DFT results

Y2HfZrO7 (Cm); DFT-HSE06; calculated smallest direct gap 6.107 eV
Ag2SiTe3 (#9); DFT-PBE; calculated smallest direct gap 0.316 eV